Calculations on Ba2TiSnO6 [P4/mmm] with DFT (PBE) yield a shear modulus (Hill average) of 95.70 GPa, a Young's modulus (Hill average) of 236.2 GPa, an elastic constant C11 of 262.4 GPa, an elastic constant C12 of 89.13 GPa and an elastic constant C13 of 90.36 GPa.